First-principles data

* MoSeTe, 2D slab, parallel bilayer, Se-on-Te stacking: GGA-PBEsol (remark: doubtful) electron affinity χ 3.51 eV